{"formula": "Be₉B₂C₂", "sg": "P4/mmm", "xc": "r2SCAN+rVV10", "formation energy from the elements [eV/atom]": 0.0}